DFT results

crystal & space group & theory & average volume per atom [Å3/atom] \\
\hline
SiGe5N8 & Pm & MACE-MPA-0 (machine-learned potential) & 12.3 \\